| crystal | symmetry | theory | magnetic moment [Bohr magnetons per atom] |
|---|---|---|---|
| orthorhombic SrCrOF<sub>4</sub> | Fdd2 | PBE+U | 0.29 |